Computed values

| formula | symmetry | functional | result | observed |
|---|---|---|---|---|
| CsCuTe | No. 194 | HSEsol | magnetic moment 0.0 μB per atom | - |
| As3TlZn4 | No. 123 | r2SCAN+rVV10 | bulk modulus B_0 47 GPa | - |
| BaMg2Rh4Ge2 | P4/mmm | r²SCAN | crystal density 7.52 g/cm3; cohesion energy 4.52 eV/atom; D(E_F) 0.33 per eV per atom | - |
| LiCuZnTe2 | P-4m2 | HSEsol | formation enthalpy -0.6 eV/atom | - |
| FeNbBr6 | C2 | r2SCAN+U | site magnetic moment (max.) 3.59 μB; net magnetization 0.14 T; magnetic energy difference ΔE = E_other − E_FM (lowest-energy other order) -8 meV per magnetic atom | - |
| AlK3O3 | No. 12 | HSE06 | calculated VBM–CBM gap 4.6 eV | - |
| CrS2Tl | No. 166 | r²SCAN | site magnetic moment (max.) 2.83 μB; net magnetization 0.42 T; magnitude of the spin polarisation P at the Fermi energy 88 %; magnetic energy difference ΔE = E_other − E_FM (lowest-energy other order) 2 meV per magnetic atom | CrS2Tl (phase not stated): saturation moment per atom = 0.497 μB (powder, 3 K) |
| Mn3O8Pd | No. 166 | r2SCAN+U+rVV10 | cell volume per atom 11 Å³/atom | - |